The reaction N-SiH(NH2)(NMe2)* + NH3 → N-SiH(NH2)2* + HNMe2 (co-reactant's ligand exchange; following N-H* + SiH(NMe2)3 → N-SiH(NMe2)2* + HNMe2 and then N-SiH(NMe2)2* + NH3 → N-SiH(NH2)(NMe2)* + HNMe2; the grafted Si is bonded to one NH of the surface) on β-Si3N4(0001) with NH2 at 6.0 × 10¹⁴ cm⁻² and NH at 6.0 × 10¹⁴ cm⁻² (cell area 1.50 nm²) was studied in HSE06-D3(BJ)//r2SCAN+rVV10 with a ωB97M-V cluster correction (remark: not checked against measurements), where its energy change on reactant adsorption (adsorbed minus separated) equals -0.34 eV, its reaction energy from separated reactants to separated products equals 0.16 eV, its reaction energy from isolated reactants to adsorbed products (before desorption) equals -0.21 eV and its desorption energy of the gas-phase product equals 0.37 eV.
The etch step (*CH2)(*O)2SiF + H(g) → (*CH2)(*O)SiHF + *O• (H• breaking the Si-O back bond, from the Si side; CH2 in place of one of the site's O neighbours) on hydroxylated α-cristobalite SiO2(101) (4.9 OH/nm², single silanols) (cell area 1.63 nm²) was studied in RPBE//r2SCAN+rVV10 (remark: not checked against measurements), where its energy change on adsorption of the intact reactant (negative if bound) equals 0.06 eV, its reaction energy from separated reactants to product equals 1.79 eV and its net energy change from non-interacting reactants to product at the preferred site among those tested equals 1.79 eV.
Within RPBE//r2SCAN+rVV10, the etch step (*Ge)GeBr3 + HCl(g) → *GeH + GeBr3Cl(g) (HCl breaking the last Ge-Ge back bond) on Ge(111) with a single hydrogen atom chemisorbed on each first-layer germanium atom (cell area 1.25 nm²) (remark: not checked against measurements) is found to have an energy change on adsorption of the intact reactant (negative if bound) of 0.06 eV, a reaction energy from separated reactants to separated products of -0.16 eV, a reaction energy from separated reactants to adsorbed products of 0.03 eV and a desorption energy of the gas-phase product of -0.19 eV.